With DFT-r2SCAN, we obtain for RhFeLaP₂ (I-4m2) a Fermi-level DOS projected onto La 5d orbitals (per eV per La atom) of 0.71, a Fermi-level DOS projected onto La 4f orbitals (per eV per La atom) of 0.12, a Fermi-level DOS projected onto Fe 3d orbitals (per eV per Fe atom) of 1.22, a Fermi-level DOS projected onto Rh 4d orbitals (per eV per Rh atom) of 0.69 and a Fermi-level DOS projected onto P 3p orbitals (per eV per P atom) of 0.31.
With DFT-r2SCAN, we obtain for Cu₈CaP₄ (I4/m) a Fermi-level DOS projected onto Ca 3d orbitals (per eV per Ca atom) of 0.16, a Fermi-level DOS projected onto Cu 3d orbitals (per eV per Cu atom) of 0.15 and a Fermi-level DOS projected onto P 3p orbitals (per eV per P atom) of 0.46.
Calculations on VTa₁₄ (P4₂/mnm) with DFT-r2SCAN yield a Fermi-level DOS projected onto Ta 5d orbitals (per eV per Ta atom) of 0.62 and a Fermi-level DOS projected onto V 3d orbitals (per eV per V atom) of 0.75.
Calculations on Zn₁₁Hf₃ (Immm) with DFT-r2SCAN yield a Fermi-level DOS projected onto Hf 5d orbitals (per eV per Hf atom) of 1.22 and a Fermi-level DOS projected onto Zn 3d orbitals (per eV per Zn atom) of 0.014.
With DFT-r2SCAN, we obtain for Zn₄Sr₃Si₄ (Immm) a Fermi-level DOS projected onto Sr 4d orbitals (per eV per Sr atom) of 0.46, a Fermi-level DOS projected onto Zn 3d orbitals (per eV per Zn atom) of 0.010 and a Fermi-level DOS projected onto Si 3p orbitals (per eV per Si atom) of 0.26.
With DFT-r2SCAN, we obtain for AlV₈Ta₃ (P3m1) a Fermi-level DOS projected onto Ta 5d orbitals (per eV per Ta atom) of 0.74, a Fermi-level DOS projected onto V 3d orbitals (per eV per V atom) of 1.08 and a Fermi-level DOS projected onto Al 3p orbitals (per eV per Al atom) of 0.18.
With DFT-r2SCAN, we obtain for GaNiV (I4mm) a Fermi-level DOS projected onto V 3d orbitals (per eV per V atom) of 0.98, a Fermi-level DOS projected onto Ni 3d orbitals (per eV per Ni atom) of 0.84, a Fermi-level DOS projected onto Ga 4s orbitals (per eV per Ga atom) of 0.031 and a Fermi-level DOS projected onto Ga 4p orbitals (per eV per Ga atom) of 0.14.
Calculations on RhLa₂Te (P2₁/m) with r2SCAN+rVV10 yield a Fermi-level DOS projected onto La 5d orbitals (per eV per La atom) of 0.58, a Fermi-level DOS projected onto La 4f orbitals (per eV per La atom) of 0.059, a Fermi-level DOS projected onto Rh 4d orbitals (per eV per Rh atom) of 0.14, a Fermi-level DOS projected onto Te 5s orbitals (per eV per Te atom) of 0.008 and a Fermi-level DOS projected onto Te 5p orbitals (per eV per Te atom) of 0.083.
With DFT-r2SCAN, we obtain for B20 CoSi (P213) a Fermi-level DOS projected onto Co 3d orbitals (per eV per Co atom) of 0.24 and a Fermi-level DOS projected onto Si 3p orbitals (per eV per Si atom) of 0.034.
Calculations on PtIr₂V₃ (P4/mmm) with DFT-r2SCAN yield a Fermi-level DOS projected onto V 3d orbitals (per eV per V atom) of 1.21, a Fermi-level DOS projected onto Ir 5d orbitals (per eV per Ir atom) of 0.44 and a Fermi-level DOS projected onto Pt 5d orbitals (per eV per Pt atom) of 0.19.
With DFT-r2SCAN, we obtain for GaAu₃Y₄ (Pmm2) a Fermi-level DOS projected onto Y 4d orbitals (per eV per Y atom) of 0.86, a Fermi-level DOS projected onto Au 5d orbitals (per eV per Au atom) of 0.051, a Fermi-level DOS projected onto Ga 4s orbitals (per eV per Ga atom) of 0.014 and a Fermi-level DOS projected onto Ga 4p orbitals (per eV per Ga atom) of 0.65.
Calculations on YMg3Cu8 (R3m) with DFT-r2SCAN yield a Fermi-level DOS projected onto Y 4d orbitals (per eV per Y atom) of 1.49 and a Fermi-level DOS projected onto Cu 3d orbitals (per eV per Cu atom) of 0.13.
Calculations on Sn₆Mg₆La (Immm) with DFT-r2SCAN yield a Fermi-level DOS projected onto La 5d orbitals (per eV per La atom) of 0.39, a Fermi-level DOS projected onto La 4f orbitals (per eV per La atom) of 0.14, a Fermi-level DOS projected onto Sn 5s orbitals (per eV per Sn atom) of 0.037 and a Fermi-level DOS projected onto Sn 5p orbitals (per eV per Sn atom) of 0.51.
Calculations on Ga₂RhTi₃ (P4/mmm) with DFT-r2SCAN yield a Fermi-level DOS projected onto Ti 3d orbitals (per eV per Ti atom) of 1.03, a Fermi-level DOS projected onto Rh 4d orbitals (per eV per Rh atom) of 0.35, a Fermi-level DOS projected onto Ga 4s orbitals (per eV per Ga atom) of 0.027 and a Fermi-level DOS projected onto Ga 4p orbitals (per eV per Ga atom) of 0.13.
Calculations on Co₉TbSi₂ (I4₁/amd) with DFT-r2SCAN yield a Fermi-level DOS projected onto Tb 5d orbitals (per eV per Tb atom) of 0.53, a Fermi-level DOS projected onto Co 3d orbitals (per eV per Co atom) of 0.72 and a Fermi-level DOS projected onto Si 3p orbitals (per eV per Si atom) of 0.36.
Calculations on Pt₆PdSb (P4/mmm) with DFT-r2SCAN yield a Fermi-level DOS projected onto Pd 4d orbitals (per eV per Pd atom) of 1.27, a Fermi-level DOS projected onto Pt 5d orbitals (per eV per Pt atom) of 1.12, a Fermi-level DOS projected onto Sb 5s orbitals (per eV per Sb atom) of 0.29 and a Fermi-level DOS projected onto Sb 5p orbitals (per eV per Sb atom) of 0.17.
With DFT-r2SCAN, we obtain for Y3Mg4Ag (P4/mmm) a Fermi-level DOS projected onto Y 4d orbitals (per eV per Y atom) of 1.26 and a Fermi-level DOS projected onto Ag 4d orbitals (per eV per Ag atom) of 0.026.
Calculations on Sr2Ga3Ge4 (Cmce) with DFT-r2SCAN yield a Fermi-level DOS projected onto Sr 4d orbitals (per eV per Sr atom) of 0.20, a Fermi-level DOS projected onto Ga 4s orbitals (per eV per Ga atom) of 0.052, a Fermi-level DOS projected onto Ga 4p orbitals (per eV per Ga atom) of 0.11, a Fermi-level DOS projected onto Ge 4s orbitals (per eV per Ge atom) of 0.044 and a Fermi-level DOS projected onto Ge 4p orbitals (per eV per Ge atom) of 0.44.
Calculations on Ba3Rh2Ga9 (Immm) with DFT-r2SCAN yield a Fermi-level DOS projected onto Ba 5d orbitals (per eV per Ba atom) of 0.37, a Fermi-level DOS projected onto Rh 4d orbitals (per eV per Rh atom) of 0.53, a Fermi-level DOS projected onto Ga 4s orbitals (per eV per Ga atom) of 0.028 and a Fermi-level DOS projected onto Ga 4p orbitals (per eV per Ga atom) of 0.25.
With DFT-r2SCAN, we obtain for Sc₄C₂P (Cmcm) a Fermi-level DOS projected onto Sc 3d orbitals (per eV per Sc atom) of 0.24, a Fermi-level DOS projected onto C 2p orbitals (per eV per C atom) of 0.028 and a Fermi-level DOS projected onto P 3p orbitals (per eV per P atom) of 0.034.
With DFT-r2SCAN, we obtain for BaCoZn2Ga (P4/mmm) a Fermi-level DOS projected onto Ba 5d orbitals (per eV per Ba atom) of 0.70, a Fermi-level DOS projected onto Co 3d orbitals (per eV per Co atom) of 0.37, a Fermi-level DOS projected onto Zn 3d orbitals (per eV per Zn atom) of 0.007, a Fermi-level DOS projected onto Ga 4s orbitals (per eV per Ga atom) of 0.011 and a Fermi-level DOS projected onto Ga 4p orbitals (per eV per Ga atom) of 0.16.
With DFT-r2SCAN, we obtain for HgPt₄Eu (F-43m) a Fermi-level DOS projected onto Eu 5d orbitals (per eV per Eu atom) of 0.16, a Fermi-level DOS projected onto Eu 4f orbitals (per eV per Eu atom) of 3.19, a Fermi-level DOS projected onto Pt 5d orbitals (per eV per Pt atom) of 0.37 and a Fermi-level DOS projected onto Hg 5d orbitals (per eV per Hg atom) of 0.007.
With DFT-r2SCAN, we obtain for SnZn₂Ca₂ (Immm) a Fermi-level DOS projected onto Ca 3d orbitals (per eV per Ca atom) of 0.43, a Fermi-level DOS projected onto Zn 3d orbitals (per eV per Zn atom) of 0.006, a Fermi-level DOS projected onto Sn 5s orbitals (per eV per Sn atom) of 0.022 and a Fermi-level DOS projected onto Sn 5p orbitals (per eV per Sn atom) of 0.25.
Calculations on Cu₂NiMn (I4/mmm) with DFT-r2SCAN yield a Fermi-level DOS projected onto Mn 3d orbitals (per eV per Mn atom) of 0.24, a Fermi-level DOS projected onto Ni 3d orbitals (per eV per Ni atom) of 0.42 and a Fermi-level DOS projected onto Cu 3d orbitals (per eV per Cu atom) of 0.11.
With r2SCAN+rVV10, we obtain for indium(I) selenide (Pnnm) a Fermi-level DOS projected onto In 5s orbitals (per eV per In atom) of 0.14, a Fermi-level DOS projected onto In 5p orbitals (per eV per In atom) of 0.23 and a Fermi-level DOS projected onto Se 4p orbitals (per eV per Se atom) of 0.19.
Calculations on AgPuNa₂Sb₂ (Pmc2₁) with r2SCAN+rVV10 yield a Fermi-level DOS projected onto Pu 6d orbitals (per eV per Pu atom) of 0.067, a Fermi-level DOS projected onto Pu 5f orbitals (per eV per Pu atom) of 1.10, a Fermi-level DOS projected onto Ag 4d orbitals (per eV per Ag atom) of 0.018, a Fermi-level DOS projected onto Sb 5s orbitals (per eV per Sb atom) of 0.001 and a Fermi-level DOS projected onto Sb 5p orbitals (per eV per Sb atom) of 0.076.
With DFT-r2SCAN, we obtain for NiFeGe (P6₃/mmc) a Fermi-level DOS projected onto Fe 3d orbitals (per eV per Fe atom) of 0.74, a Fermi-level DOS projected onto Ni 3d orbitals (per eV per Ni atom) of 0.40, a Fermi-level DOS projected onto Ge 4s orbitals (per eV per Ge atom) of 0.017 and a Fermi-level DOS projected onto Ge 4p orbitals (per eV per Ge atom) of 0.16.
Calculations on PtCo₂Te₄ (Fd-3m) with DFT-r2SCAN yield a Fermi-level DOS projected onto Co 3d orbitals (per eV per Co atom) of 0.38, a Fermi-level DOS projected onto Pt 5d orbitals (per eV per Pt atom) of 0.26, a Fermi-level DOS projected onto Te 5s orbitals (per eV per Te atom) of 0.010 and a Fermi-level DOS projected onto Te 5p orbitals (per eV per Te atom) of 0.25.
Calculations on SnVNbTi (F-43m) with DFT-r2SCAN yield a Fermi-level DOS projected onto Ti 3d orbitals (per eV per Ti atom) of 0.20, a Fermi-level DOS projected onto Nb 4d orbitals (per eV per Nb atom) of 0.033, a Fermi-level DOS projected onto V 3d orbitals (per eV per V atom) of 0.037, a Fermi-level DOS projected onto Sn 5s orbitals (per eV per Sn atom) of 0.003 and a Fermi-level DOS projected onto Sn 5p orbitals (per eV per Sn atom) of 0.011.
Calculations on Ga₃Ho (P6₃/mmc) with DFT-r2SCAN yield a Fermi-level DOS projected onto Ho 5d orbitals (per eV per Ho atom) of 0.40, a Fermi-level DOS projected onto Ga 4s orbitals (per eV per Ga atom) of 0.078 and a Fermi-level DOS projected onto Ga 4p orbitals (per eV per Ga atom) of 0.23.
Calculations on ZnFeMg₁₄ (Amm2) with DFT-r2SCAN yield a Fermi-level DOS projected onto Fe 3d orbitals (per eV per Fe atom) of 1.55 and a Fermi-level DOS projected onto Zn 3d orbitals (per eV per Zn atom) of 0.005.
With DFT-r2SCAN, we obtain for Y6Ru5Pt (Immm) a Fermi-level DOS projected onto Y 4d orbitals (per eV per Y atom) of 0.36, a Fermi-level DOS projected onto Ru 4d orbitals (per eV per Ru atom) of 0.46 and a Fermi-level DOS projected onto Pt 5d orbitals (per eV per Pt atom) of 0.15.